Simulation summary

Compound	Case	Theory	Remark	Common logarithm of the limiting high-pressure reaction probability per collision at 100 °C	Common logarithm of the limiting high-pressure reaction probability per collision at 200 °C	Common logarithm of the limiting high-pressure reaction probability per collision at 300 °C	Common logarithm of the limiting high-pressure reaction probability per collision at 400 °C
gas-phase reaction WCl5 + Si(OOH)(OSiH3)3 → W(OOSi(OSiH3)3)Cl4 + HCl	second reactant: a molecular model of a hydroperoxide; surface modeled: silica	transition-state theory with Eckart tunneling on ωB97M-V//ωB97X-D3(BJ)	not checked against measurements; strong spin-orbit coupling is left out	-7.5	-7.4	-7.3	-7.2